We ran GGA-PBEsol on a neutral As-on-Al antisite (site 3 of 6) in GaAl6PAs6 (R3m) (42-atom cell) and found that its calculated widest band gap in the vicinity of the Fermi level is 0.326 eV and its calculated gap between the highest occupied and lowest unoccupied levels is 0.306 eV.
When neutral Cd on the Zn site (CdZn) in ordered Cd0.75Zn0.25S0.5Se0.5 (Cmm2) (32-atom host supercell) is calculated with HSE06 hybrid DFT, the calculated widest band gap in the vicinity of the Fermi level is 1.875 eV and the calculated gap between the highest occupied and lowest unoccupied levels is 1.875 eV.
When Zn at the B position in a sheet of UB₂O₆ (site fraction 1/6) is calculated with HSE06 hybrid DFT, the calculated widest band gap in the vicinity of the Fermi level is 3.171 eV, the calculated gap between the highest occupied and lowest unoccupied levels is 1.065 eV, the total spin moment per cell is 1 μ_B and the largest single-site spin moment (m_max) is 0.459 μ_B.
When Sr on the Cs site (SrCs) in As3CsMg2Zn2 (P-4m2) (on 1 of 4 sublattice sites) is calculated with HSE06 hybrid DFT, the calculated widest band gap in the vicinity of the Fermi level is 1.368 eV and the calculated gap between the highest occupied and lowest unoccupied levels is 0.000 eV.